one N atom replacing one O atom in a-Ga2O3 (Ga–O bond distances of 1.81, 1.87 and 1.92 Å at this oxygen site before the defect is introduced) was studied in HISS (remark: a learned potential made the glass; not checked against measurements, and a related check on crystals missed; one site in one model), where its transition level (−1/+1) below Ec equals 2.16 eV and its transition level (−1/+1) above Ev equals 2.48 eV.
Within HSE06 (relaxed in HSE06), interstitial H in a non-crystalline In-Ga-Zn mixed oxide (In:Ga:Zn = 3:1:1 by moles of metal) (site-averaged value) (remark: a learned potential made the glass; not checked against measurements; the RPA puts such levels lower in energy; some of its traps are shallow in r2SCAN, and may ionise in a larger cell) is found to have a transition level (−1/+1) below Ec of -0.89 eV and a depth of the ε(+1/-1) transition level below the CBM, after any downhill hop at each charge of -0.89 eV.
an O vacancy in amorphous InGaZnO4 (cooled at 270 K/ps) (168-atom sample no. 1) was studied in HSE06 (relaxed in HSE06) (remark: a learned potential made the glass; not checked against measurements; the RPA puts such levels lower in energy; corrected for the glass's own relaxation), where its energy separation EC − ET for the +2/0 transition between the lowest-energy sites of the two charge states equals -0.17 eV.
Within rev-vdW-DF2, tin substituting for boron next to an adsorbed hydrogen atom in suspended monolayer h-BN (remark: the conduction band edge is a weakly bound state; such values missed their lab check) is found to have an acceptor level (−1/0) below Ec of 0.32 eV.
oxygen vacancy in amorphous mixed Ga–Zn oxide, metal ratio Ga:Zn = 2:1 (168-atom cell, configuration 5) was studied in r²SCAN (remark: a learned potential made the glass; not checked against measurements; the RPA puts such levels lower in energy; corrected for the glass's own relaxation), where its energy separation EC − ET for the +2/0 transition between the lowest-energy sites of the two charge states equals 0.01 eV.
N on O's site in amorphous In-Ga-Zn oxide (In:Ga:Zn = 2:1:3) (at an O site originally bonded to Zn at 1.88 Å, Zn at 1.92 Å, In at 2.04 Å) was studied in r²SCAN (remark: a learned potential made the glass; not checked against measurements, and a related check on crystals missed; the RPA puts such levels lower in energy; one site in one model; includes a lasting rearrangement of the glass), where its transition level (−1/+1) below Ec equals -0.20 eV.
a peroxide O-O bond arising from self-trapping of holes (net charge +2) in amorphous In-Ga-Zn-O with [In]:[Ga]:[Zn] = 1:1:2 (arithmetic mean over sites at the VB maximum) was studied in DD-PBE0 (remark: a learned potential made the glass; not checked against measurements, and a related check on crystals missed), where its transition level (0/+2) below Ec equals 2.28 eV and its transition level (0/+2) above Ev equals 1.20 eV.
self-trapped holes (peroxide, charge state +2) in amorphous In-Zn-O (In:Zn = 1:2) (within a few Å of an O site at the valence band maximum, originally coordinated to four Zn atoms at 1.93, 1.97, 2.00 and 2.03 Å) was studied in DD-PBE0 (remark: a learned potential made the glass; not checked against measurements, and a related check on crystals missed; one site in one model), where its transition level (0/+2) below Ec equals 1.97 eV and its transition level (0/+2) above Ev equals 0.95 eV.
Within HSE, H at an interstitial site in amorphous In-Zn oxide (In:Zn = 2:1 at. ratio) (168-atom cell, configuration 4) (remark: a learned potential made the glass; not checked against measurements; the RPA puts such levels lower in energy) is found to have a depth of the (+1/-1) level below the conduction band edge with each charge state at its most stable site and only the hydride counted at -1 of -1.17 eV and an energy separation EC − ET for the +1/-1 transition between the lowest-energy sites of the two charge states of -0.94 eV.
Within HISS, oxygen vacancy in amorphous mixed Ga–Zn oxide, metal ratio Ga:Zn = 5:1 (174-atom cell, configuration 6) (remark: a learned potential made the glass; not checked against measurements) is found to have an energy separation EC − ET for the +2/0 transition between the lowest-energy sites of the two charge states of 0.79 eV.
Within DD-PBE0, interstitial O in a non-crystalline In-Ga-Zn mixed oxide (In:Ga:Zn = 1:4:1 by moles of metal) (site hosting a peroxide (O₂²⁻) unit at defect charge 0, one O lying 2.19 and 2.19 Å from two In atoms, the other 1.87 Å from Ga and 2.27 Å from In) (remark: a learned potential made the glass; not checked against measurements, and a related check on crystals missed; a single hole may be bound too weakly; one site in one model; includes a lasting rearrangement of the glass; a lower form of another sort isn't counted) is found to have an acceptor level (−1/0) below Ec of 1.46 eV, a double acceptor level (−2/−1) below Ec of 2.28 eV, an acceptor level (−1/0) above Ev of 2.49 eV and a double acceptor level (−2/−1) above Ev of 1.67 eV.
interstitial O in amorphous In-Zn oxide (In:Zn = 5:1) (at a site where it rests at charge 0 as a peroxide ion, with O bonded to In at 2.24 Å, In at 2.26 Å, In at 2.48 Å, and O bonded to Zn at 1.99 Å, In at 2.16 Å, In at 2.47 Å) was studied in r²SCAN (remark: a learned potential made the glass; not checked against measurements, and a related check on crystals missed; the RPA puts such levels lower in energy; one site in one model), where its transition level (−2/0) below Ec equals 0.47 eV.
a substitutional fluorine impurity (F_O) in amorphous In-Ga-Zn-O of composition In:Ga:Zn = 1:3:2 (at an O site with original bond lengths of 1.82 and 1.83 Å (Ga–O) and 1.99 Å (Zn–O)) was studied in DD-PBE0 (remark: a learned potential made the glass; not checked against measurements; one site in one model; the ion has left its site, so it's more like an interstitial near a neutral vacancy), where its transition level (−1/+1) below Ec equals 0.22 eV.
a substitutional nitrogen impurity (N_O) in amorphous In-Ga-Zn-O of composition In:Ga:Zn = 2:3:1 (at an O site with original bond lengths of 1.83 and 1.87 Å (Ga–O) and 2.16 Å (In–O)) was studied in HISS (remark: a learned potential made the glass; not checked against measurements, and a related check on crystals missed; one site in one model), where its transition level (−1/+1) below Ec equals 1.57 eV and its transition level (−1/+1) above Ev equals 1.87 eV.
O at an interstitial site in amorphous In-Zn oxide (In:Zn = 1:5 at. ratio) (at a site where it rests at charge 0 as a peroxide ion, with O bonded to Zn at 1.96 Å, Zn at 2.01 Å, Zn at 2.17 Å, and O bonded to Zn at 2.05 Å, In at 2.20 Å) was studied in HISS (remark: a learned potential made the glass; not checked against measurements, and a related check on crystals missed; a single hole may be bound too weakly; one site in one model; a lower form of another sort isn't counted), where its acceptor level (−1/0) below Ec equals 0.36 eV, its double acceptor level (−2/−1) below Ec equals 1.55 eV, its acceptor level (−1/0) above Ev equals 2.50 eV and its double acceptor level (−2/−1) above Ev equals 1.31 eV.
Within HSE, an O vacancy in amorphous In-Ga oxide (In:Ga = 1:5) (180-atom sample no. 3) (remark: a learned potential made the glass; not checked against measurements; the RPA puts such levels lower in energy) is found to have an energy separation EC − ET for the +2/0 transition between the lowest-energy sites of the two charge states of -0.07 eV.
O-site F in amorphous In-Ga mixed oxide ([In]:[Ga] = 1:1) (at an O site with original bond lengths of 1.88 and 1.93 Å (Ga–O) and 2.17 Å (In–O)) was studied in HSE06 (relaxed in HSE06) (remark: a learned potential made the glass; not checked against measurements; one site in one model; includes a lasting rearrangement of the glass), where its transition level (−1/+1) below Ec equals -1.09 eV.
a peroxide O-O bond arising from self-trapping of holes (net charge +2) in amorphous In-Ga-Zn-O with [In]:[Ga]:[Zn] = 3:1:2 (on atoms within a few Å of an O site at the top of the valence band, originally bonded to Zn at 1.97 Å, Zn at 1.99 Å, In at 2.09 Å, Zn at 2.17 Å) was studied in HISS (remark: a learned potential made the glass; not checked against measurements, and a related check on crystals missed; one site in one model), where its transition level (0/+2) below Ec equals 2.04 eV and its transition level (0/+2) above Ev equals 1.18 eV.
H at an interstitial site in amorphous In-Zn oxide (In:Zn = 1:3 at. ratio) (153-atom cell, configuration 1) was studied in r²SCAN (remark: a learned potential made the glass; not checked against measurements; the RPA puts such levels lower in energy), where its depth of the (+1/-1) level below the conduction band edge with each charge state at its most stable site and only the hydride counted at -1 equals -1.27 eV.
Within DD-PBE0, a substitutional fluorine impurity (F_O) in amorphous In-Ga-Zn-O of composition In:Ga:Zn = 2:1:1 (In–O bond distances of 2.02, 2.06 and 2.12 Å at this oxygen site before the defect is introduced) (remark: a learned potential made the glass; not checked against measurements; one site in one model; the ion has left its site, so it's more like an interstitial near a neutral vacancy) is found to have a transition level (−1/+1) below Ec of -0.30 eV.
Within HSE, O-site Cl in amorphous In-Ga mixed oxide ([In]:[Ga] = 1:2) (4-fold O site, pre-defect Ga–O distances 1.88/1.94/2.03/2.07 Å) (remark: a learned potential made the glass; not checked against measurements; one site in one model; includes a lasting rearrangement of the glass) is found to have a transition level (−1/+1) below Ec of -0.54 eV.
Within r²SCAN, a substitutional nitrogen impurity (N_O) in amorphous In-Ga-Zn-O of composition In:Ga:Zn = 1:2:1 (at an O site with original bond lengths of 1.85 and 1.86 Å (Ga–O) and 2.22 Å (In–O)) (remark: a learned potential made the glass; not checked against measurements, and a related check on crystals missed; a single hole may be bound too weakly; one site in one model; includes a lasting rearrangement of the glass) is found to have a donor level (0/+1) below Ec of 1.01 eV, an acceptor level (−1/0) below Ec of 0.42 eV, a donor level (0/+1) above Ev of 0.62 eV and an acceptor level (−1/0) above Ev of 1.21 eV.
Within HISS, self-trapped holes (peroxide, charge state +2) in amorphous In-Ga-O (In:Ga = 3:1) (residing within a few Å of an O atom with states at the top of the valence band, original first shell: 1 Ga at 1.90 Å, 2 In at 2.13 and 2.18 Å) (remark: a learned potential made the glass; not checked against measurements, and a related check on crystals missed; one site in one model; includes a lasting rearrangement of the glass) is found to have a transition level (0/+2) below Ec of 1.49 eV and a transition level (0/+2) above Ev of 1.74 eV.
Within HSE, an O vacancy in amorphous In-Ga-Zn oxide (In:Ga:Zn = 4:2:3) (mean over 3 sites with 1 In + 1 Ga + 1 Zn around the O site) (remark: a learned potential made the glass; not checked against measurements; the RPA puts such levels lower in energy; leaves out sites that trap nothing; some of its traps are shallow in r2SCAN, and may ionise in a larger cell) is found to have a transition level (0/+2) below Ec of 0.23 eV.
O-site N in amorphous Ga-Zn mixed oxide ([Ga]:[Zn] = 1:5) (at an O site with original bond lengths of 1.80 and 1.82 Å (Ga–O) and 1.96 Å (Zn–O)) was studied in DD-PBE0 (remark: a learned potential made the glass; not checked against measurements, and a related check on crystals missed; a single hole may be bound too weakly; one site in one model), where its acceptor level (−1/0) below Ec equals 1.10 eV and its acceptor level (−1/0) above Ev equals 2.56 eV.
interstitial H in amorphous In-Ga-Zn oxide (In:Ga:Zn = 2:2:1) (168-atom sample no. 1) was studied in r²SCAN (remark: a learned potential made the glass; not checked against measurements; the RPA puts such levels lower in energy), where its depth of the (+1/-1) level below the conduction band edge with each charge state at its most stable site and only the hydride counted at -1 equals -1.11 eV.
Within DD-PBE0, O-site N in amorphous In-Ga mixed oxide ([In]:[Ga] = 2:1) (first shell of the O site before the defect is introduced: Ga at 1.81 Å, In at 2.14 and 2.28 Å) (remark: a learned potential made the glass; not checked against measurements, and a related check on crystals missed; a single hole may be bound too weakly; one site in one model) is found to have a donor level (0/+1) below Ec of 1.33 eV, an acceptor level (−1/0) below Ec of 0.65 eV, a donor level (0/+1) above Ev of 2.09 eV and an acceptor level (−1/0) above Ev of 2.77 eV.
interstitial molecular O2 in amorphous In-Ga-Zn-O with In:Ga:Zn of 2:1:2 (void-adjacent site where it sits as triplet O2 in charge state 0, one O not bonded to any metal, the other bonded to Zn at 2.44 Å) was studied in r²SCAN (remark: a learned potential made the glass; not checked against measurements, and a related check on crystals missed; one site in one model; includes a lasting rearrangement of the glass), where its acceptor level (−1/0) below Ec equals 0.42 eV.